When CuMg2AlSe4 in I-4 is calculated with r²SCAN+rVV10, the density is 4.00 g/cm3, the energy relative to competing phases is 26 meV per atom and the cohesive energy per atom is 3.87 eV/atom.

We ran r²SCAN+rVV10 on Zn4Te3S in Pmm2 and found that its density is 5.46 g/cm3, its energy relative to competing phases is 37 meV per atom and its cohesive energy per atom is 2.77 eV/atom.

When CdAlSbSe in R3m is calculated with r²SCAN+rVV10, the density is 4.93 g/cm3, the energy relative to competing phases is -15 meV per atom and the cohesive energy per atom is 3.16 eV/atom.

When Ca4CoO6 in R-3c is calculated with r²SCAN+U, the density is 3.95 g/cm3 and the energy relative to competing phases is 20 meV per atom.

We ran r²SCAN on ThPt2Zn4 in P42/mnm and found that its density is 12.11 g/cm3, its energy relative to competing phases is -40 meV per atom, its cohesive energy per atom is 4.04 eV/atom and its total density of states (TDOS) at EF is 0.46 per eV per atom.

We ran r²SCAN+rVV10 on TlCuHf2Se5 in Cmcm and found that its density is 7.67 g/cm3, its energy relative to competing phases is -3 meV per atom and its cohesive energy per atom is 4.89 eV/atom.

We ran r²SCAN on NaCl-type gadolinium(II) oxide and found that its density is 9.94 g/cm3, its energy relative to competing phases is 139 meV per atom, its cohesive energy per atom is 6.39 eV/atom and its total density of states (TDOS) at EF is 0.37 per eV per atom.

We ran r²SCAN+rVV10 on Ca4NCl5 in C2/m and found that its density is 2.51 g/cm3, its energy relative to competing phases is 36 meV per atom and its cohesive energy per atom is 4.42 eV/atom.

When HfTiPd6 in P63/mmc is calculated with r²SCAN, the density is 11.74 g/cm3, the energy relative to competing phases is 12 meV per atom, the cohesive energy per atom is 5.21 eV/atom and the total density of states (TDOS) at EF is 0.21 per eV per atom.

When Sr2GdCu3O7 in Pmmm is calculated with r²SCAN+U, the density is 6.41 g/cm3, the energy relative to competing phases is 34 meV per atom and the total density of states (TDOS) at EF is 0.18 per eV per atom.

We ran r²SCAN on SrZn2O3 in Immm and found that its density is 5.99 g/cm3, its energy relative to competing phases is 33 meV per atom and its cohesive energy per atom is 4.27 eV/atom.

We ran r²SCAN+rVV10 on KLiTe2 in I-4m2 and found that its density is 3.91 g/cm3, its energy relative to competing phases is 105 meV per atom and its cohesive energy per atom is 2.76 eV/atom.

When LaUO4 in R-3m is calculated with r²SCAN, the density is 8.70 g/cm3, the energy relative to competing phases is -37 meV per atom and the cohesive energy per atom is 7.21 eV/atom.

We ran r²SCAN on MnGe2Se4 in R-3m and found that its density is 5.44 g/cm3, its energy relative to competing phases is 57 meV per atom, its cohesive energy per atom is 3.43 eV/atom and its total density of states (TDOS) at EF is 0.25 per eV per atom.

When MoBe16Sn7Ge8As32 in P-4 is calculated with HSEsol, the density is 5.13 g/cm3 and the energy relative to competing phases is 47 meV per atom.

We ran r²SCAN on AgCdGaTe3 in Cm and found that its density is 5.77 g/cm3, its energy relative to competing phases is 22 meV per atom and its cohesive energy per atom is 2.66 eV/atom.

When Ba3GeO5 in I4/mcm is calculated with r²SCAN+rVV10, the density is 6.12 g/cm3, the energy relative to competing phases is -16 meV per atom and the cohesive energy per atom is 5.59 eV/atom. As measured, Ba3GeO5 (tetragonal) has a density of 5.79 g/cm³.

We ran r²SCAN on Sr2Pt3O8 in C2/m and found that its density is 8.02 g/cm3, its energy relative to competing phases is -18 meV per atom and its cohesive energy per atom is 4.83 eV/atom.

We ran r²SCAN on La2PtCu in Pmc21 and found that its density is 8.86 g/cm3, its energy relative to competing phases is 13 meV per atom, its cohesive energy per atom is 5.08 eV/atom and its total density of states (TDOS) at EF is 0.87 per eV per atom.

We ran r²SCAN on Zr27SbTe26 in P-6m2 (non-spin-polarized) and found that its density is 7.48 g/cm3, its cohesive energy per atom is 5.02 eV/atom and its total density of states (TDOS) at EF is 0.132 per eV per atom.

We ran r²SCAN+rVV10 on body-centered cubic palladium (non-spin-polarized) and found that its density is 11.93 g/cm3, its cohesive energy per atom is 4.39 eV/atom and its total density of states (TDOS) at EF is 1.203 per eV per atom. In experiments on Pd (Fm-3m), the density is 12 g/cm³ (at STP). In experiments on Pd (fcc, Fm-3m), the cohesive energy is 91 kcal/mol (heat of sublimation).

We ran HSE06+D3 on ScTe7S16 in R-3m and found that its density is 4.39 g/cm3 and its energy relative to competing phases is 149 meV per atom.

We ran r²SCAN on RbAuTe in Pmma and found that its density is 6.12 g/cm3, its energy relative to competing phases is -69 meV per atom and its cohesive energy per atom is 2.93 eV/atom.

When Ca7AgPd8Te8O48 in P-1 is calculated with r²SCANh, the density is 5.49 g/cm3 and the energy relative to competing phases is 4 meV per atom.

When Pb15BiTe16 in Im-3m is calculated with HSEsol, the density is 8.36 g/cm3 and the energy relative to competing phases is 22 meV per atom.

We ran r²SCAN+rVV10 on Sr2Au3Cd5 in Cmc21 and found that its density is 9.32 g/cm3, its energy relative to competing phases is 31 meV per atom, its cohesive energy per atom is 2.65 eV/atom and its total density of states (TDOS) at EF is 0.45 per eV per atom.

When Y2AgTe in R-3m is calculated with r²SCAN+rVV10, the density is 6.17 g/cm3, the energy relative to competing phases is 100 meV per atom, the cohesive energy per atom is 4.43 eV/atom and the total density of states (TDOS) at EF is 0.75 per eV per atom.

We ran r²SCAN+rVV10 on zinc-blende GeSi in F-43m and found that its density is 3.95 g/cm3, its energy relative to competing phases is 14 meV per atom and its cohesive energy per atom is 4.43 eV/atom.

When In15RhTe8S16 in Cm is calculated with HSEsol, the density is 4.52 g/cm3 and the energy relative to competing phases is 99 meV per atom.

When La3Re2O9 in P-1 is calculated with r²SCAN, the density is 7.95 g/cm3, the energy relative to competing phases is -3 meV per atom and the cohesive energy per atom is 6.64 eV/atom.

We ran HSE on Sr7Mn4FeSb4O24 in P1 and found that its density is 5.91 g/cm3 and its energy relative to competing phases is 51 meV per atom.

When SrMgH4 in Cmc21 is calculated with r²SCAN, the density is 2.59 g/cm3, the energy relative to competing phases is -6 meV per atom and the cohesive energy per atom is 2.63 eV/atom.